Computed values

Al8 Fe4 Hf1 (I4/mmm) by r2SCAN => density 5.67 g/cm³, energy above competing phases -38 meV/atom, cohesive energy 4.50 eV/atom, states at Fermi level 0.40 per eV per atom